Computed values

Compound & Space group & observed & Theory & Remark & Calculated band gap [eV] \\
\hline
Sb$_{2}$Se$_{5}$ & Fdd2 & - & hybrid DFT (HSE06) & - & 1.61 \\
AlLa$_{3}$NiS$_{7}$ & P6$_{3}$ & - & hybrid DFT (HSE06) & - & 2.97 \\
MgMnO3 & R-3 & - & hybrid DFT (HSE06) & - & 4.29 \\
MnO$_{4}$Rb & P2$_{1}$/c & - & hybrid DFT (HSE06) & - & 3.24 \\
Ca$_{6}$NbO$_{8}$ & Fm-3m & - & hybrid DFT (HSE06) & - & 1.30 \\
ITcY & R-3m & - & hybrid DFT (HSE06) & - & 0.00 \\
rutile TiO2 & P42/mnm & band gap = 3.03 eV (rutile, direct forbidden) & r2SCAN+U & - & 2.38 \\
Co10RuB3 & Fm-3m & - & DFT (r2SCAN) & - & 0.00 \\
O$_{9}$Sr$_{3}$Ta$_{2}$Zn & P-3m1 & - & hybrid DFT (HSE06) & - & 5.00 \\
monoclinic PbPr2Si2Se8 & Cc & - & hybrid DFT (HSE06) & 4f levels left out & 2.49 \\
CLi$_{2}$N$_{2}$ & I4/mmm & - & an optimally tuned hybrid & - & 6.69 \\
BeGaPSe & R3m & - & hybrid DFT (HSE06) & - & 2.35 \\